* 4H-carborundum [P63mc, hexagonal], carbon-site chlorine adjacent to silicon-site arsenic, 4H polytype, charge +1, spin 1/2, on the hexagonal site of C and the hexagonal site of Si, about Cs symmetry, nucleus: C with 4 Si at 1.86 to 1.89 Å, 4.39 Å from the atom with the most spin, mean of 2 alike: DD-PBE0 on HSE06 geometries isotropic ¹³C hyperfine coupling constant 24.2 MHz, ¹³C anisotropic hyperfine parameter b (A∥ = a + 2b) 1.02 MHz, site spin magnetisation (Voronoi-cell integration) 0.013 electrons